Simulation summary

monoclinic CuCrO₄ [C2/c] by r²SCAN => energy of formation -1.40 eV/atom
monoclinic YWB₃ [P2₁/m] by r²SCAN => energy of formation -0.61 eV/atom
tetragonal Ru₂NbGe [I4/mmm] by r²SCAN => energy of formation -0.37 eV/atom
rhombohedral Na₄Ce₃TbS₈ [R3̄m] by r²SCAN => energy of formation -2.10 eV/atom
monoclinic Tl₂PuBr₆ [P2₁/c] by r2SCAN+U => energy of formation -1.37 eV/atom
trigonal SrPtRuO₆ [P312] by r²SCAN => energy of formation -1.40 eV/atom
monoclinic Tl₂AlPu₃O₁₂ [C2/m] by r2SCAN+U => energy of formation -2.32 eV/atom
monoclinic C₁₆H₁₆O₅ [P2₁] by r2SCAN+rVV10 => energy of formation -0.29 eV/atom